Within the RPA on formation and cohesion (on r²SCAN's orbitals), MnCO₃ in P2/c, monoclinic is found to have a RPA atomization energy per atom of 5.13 eV atom⁻¹. ordered Ga₀.₂Al₀.₈Sb in Imm2, orthorhombic was studied in AMSET (on r²SCAN's bands), where its electron mobility in the cell equals 893.4 cm² V⁻¹ s⁻¹ and its hole mobility μp in the solar cell equals 624.4 cm² V⁻¹ s⁻¹. Within HSE06, (C₄H₆O₄)(CH₄ON₂) in P1̄, triclinic is found to have a calculated smallest direct gap of 4.90 eV. rock-salt SrSe was studied in HSE06, on the structure from r²SCAN, where its HSE06 electronic dielectric constant equals 4.64. Experiment gives SrSe (Fm-3m) an electronic permittivity of 4.8 (rock-salt). Sc₂Ti₂O₇ in C2/m, monoclinic was studied in G₀W₀@r²SCAN, before the exciton, where its calculated Eg (G0W0, no excitonic correction) equals 5.97 eV. LiTa₃O₈ in Pma2, orthorhombic (non-spin-polarized) was studied in r²SCANh, where its calculated Eg equals 3.76 eV. PmCu in Cmcm, orthorhombic was studied in r²SCAN, where its bulk elastic modulus equals 62 GPa. Within r²SCAN, a (100)-oriented surface of ZrMoO₄ in Cmmm, orthorhombic is found to have a work function Φ of 4.14 eV. Within r²SCAN, with a whole hole, cubic perovskite BaMoO3 in Pm-3m (element: O, hole: whole) (remark: may be 1 to 2 eV off in a magnet with no gap) is found to have a position of the first maximum in the first derivative of the full-core-hole O K-edge XAS spectrum of 530.0 eV, an O K-edge first-peak energy with a full core hole of 530.6 eV and an energy of the strongest O K-edge peak (full core hole) of 535.5 eV. The (105) surface of Ca2Cu6As5 in I4/mmm was studied in r²SCAN, where its specific surface energy equals 0.51 J m-2. Within HSE06 fit to orders, Ag₃Hf₂F₁₄ in P1̄, triclinic (transition: Néel) is found to have a paramagnetic Curie temperature θp by energy-mapping analysis with HSE06 of -233 K. Ge4As2Te7 in R-3m was studied in HSE06, where its calculated smallest direct gap equals 0.44 eV and its calculated Eg^SOC equals 0.19 eV. Within DD-RSH-CAM with spin-orbit coupling, P₄Se₅ in Pna2₁, orthorhombic is found to have a calculated energy by which the lowest direct gap exceeds the band gap with the DD-RSH-CAM functional of 0.02 eV. Within r²SCAN+rVV10, Ca₄Se₃Cl₂ in R3̄m, rhombohedral is found to have a formation enthalpy of -2.48 eV atom⁻¹. A (131)-oriented surface of Tm₂NiSn₆ in Cmmm, orthorhombic (non-spin-polarized) was studied in r²SCAN+rVV10, where its work function Φ equals 4.16 eV. CoNb₂(P₂O₇)₃ in P2₁/c, monoclinic was studied in PET-OMat corrected by r²SCAN+U, by heating in classical dynamics, where its first structural phase transition temperature (change in average-structure symmetry, MD with a DFT-corrected MLIP) equals 262 K. CaH₄P₂O₈ in P1̄, triclinic was studied in r²SCAN, where its elastic shear modulus equals 29 GPa and its Young's modulus of elasticity equals 73 GPa. The (11-22) surface of BaAg2O2 in P-3m1 was studied in r²SCAN (remark: perhaps lowered by a distortion), where its specific surface energy equals 0.35 J m-2. Within r²SCAN, Fe₁₃Ge₃ in Pm3̄m, cubic is found to have a mass density of 8.17 g/cc, an E_hull (compound itself excluded from the hull) of 31 meV/atom, an E_coh per atom of 4.55 eV atom⁻¹ and a N(EF) of 0.66 per eV per atom. LiLa2MoO6 in P21/c was studied in HSE06, where its calculated smallest direct gap equals 1.64 eV, its mass density equals 6.29 g/cc and its E_hull (compound itself excluded from the hull) equals 28 meV/atom. Within derived from VASP (r²SCAN) and from the RPA on formation and cohesion (on r²SCAN's orbitals), ZrTaC₂ in R3̄m, rhombohedral is found to have a discrepancy in energy of formation between the random-phase approximation and the exchange-correlation functional of 0.038 eV atom⁻¹. Within r²SCAN, Ba₂HgS₃ in Pnma, orthorhombic is found to have a mass density of 5.55 g/cc, an E_hull (compound itself excluded from the hull) of 4 meV/atom and an E_coh per atom of 3.97 eV atom⁻¹. Experimentally, it has a density of 5.59 g/cm³ (measured density). The (011) surface of Y6Ir5 in Immm was studied in r²SCAN, where its work function Φ equals 2.75 eV. A (100)-oriented surface of perovskite CaNbO₃ was studied in r²SCAN, where its work function Φ equals 2.91 eV. Within r²SCAN+rVV10, ZnTe is found to have a formation enthalpy of -0.53 eV atom⁻¹. Experiment gives ZnTe (F-43m) a formation enthalpy of -117.57 kJ/mol, or -0.60927 eV/atom. Within r²SCAN+rVV10, a (101̄4)-oriented surface of Mg₂BiN in R3̄m, rhombohedral is found to have a work function Φ of 3.88 eV. Na₂RuO₃ in C2/m, monoclinic was studied in r²SCAN, where its largest local moment equals 1.11 μ_B, its saturation magnetic polarisation Js equals 0.00 T and its energy advantage of parallel spin alignment over the best alternative arrangement equals -21 meV per magnetic atom. Within G₀W₀@r²SCAN (with r²SCAN's spin-orbit coupling added), ordered Sr₀.₅Ca₀.₅O in P4/mmm, tetragonal is found to have a calculated Eg^dir (G0W0+SOC) of 5.91 eV and a calculated offset of the smallest direct gap above the band gap in G0W0 with SOC of 0.00 eV. holmium gallium garnet (Ho₃Ga₅O₁₂) was studied in r²SCAN, where its elastic shear modulus equals 92 GPa and its Young's modulus of elasticity equals 237 GPa. Within r²SCAN, a (101)-oriented surface of delta′-Ti₂N is found to have a work function Φ of 2.85 eV. Within r²SCAN, TiFe₅ in Cmmm, orthorhombic is found to have a formation enthalpy of -0.08 eV atom⁻¹. Within r²SCAN, a (100)-oriented surface of BaCuSn₂ in Cmcm, orthorhombic is found to have a specific surface energy of 0.69 J m-2.